[detailed balance with unit sticking on optB88-vdW//rev-vdW-DF2] chd adsorbed on Mo/Si-terminated tetragonal MoSi2(110), chd: 1,3-cyclohexadiene (remark: the same calculation in rev-vdW-DF2 missed its lab check on binding energies): log10 of the desorption rate constant in s⁻¹ (200 °C) = -0.5, log10 of the desorption rate constant in s⁻¹ (300 °C) = 2.9, log10 of the desorption rate constant in s⁻¹ (400 °C) = 5.2
[detailed balance with unit sticking on RPBE//rev-vdW-DF2] AlCl adsorbed on Al-terminated D023-ZrAl3(110) (remark: the same calculation in rev-vdW-DF2 missed its lab check on binding energies; some starts fell apart, so it may be short-lived): log10 of the desorption rate constant in s⁻¹ (200 °C) = -0.9, log10 of the desorption rate constant in s⁻¹ (300 °C) = 1.9, log10 of the desorption rate constant in s⁻¹ (400 °C) = 3.9